Computed values

## Hf4 Ir1 Ru3, (100) thin film, approximately 11 Å thick, {110} in cubic notation
HSE06 results
density of states within about 0.2 eV of the Fermi level: 0.367 states/eV per atom

## hexagonal C2 Ga1 Zn1 Zr4(11-20) [#187], 4.9 Å thin film
r²SCAN+SOC results
work function: 3.25 eV

## cubic Ca1 Co1 H6 Li1(110) [#216], 9.4 Å thin film
PBEsol results
electron affinity: 2.99 eV

## BaRhPtIn2 [P4/nmm], neutral Ba vacancy, 30-atom cell, from the pure elements
HSE06 results
remark: doubtful: it includes the strain energy of another functional's geometry
formation energy: 3.62 eV